DFT results

Within PBEsol, the band of the bend of SiH bonded to Ge and two Si (2 modes per cell) at the reacting site after the step SiH2Cl* → SiH* + HCl(g) (at two bonded surface atoms (Ge-SiH2Cl and Ge-H)) on otherwise hydrogen-covered silicon (110) face (cell covering 1.3 square nanometres) (remark: not checked against measurements; the product may have lower forms) is found to have an infrared intensity (per cell, field normal to the surface) of 0.7 km/mol.
Within HISS, an O vacancy filled by one H in amorphous In-Ga-Zn oxide, In:Ga:Zn atomic ratio 1:3:6 (averaged across sites, E_F at the CBM, relative to half the O2 and half the H2 energies) (remark: a learned potential made the glass; not checked against measurements) is found to have a formation energy (charge +1) of 3.98 eV.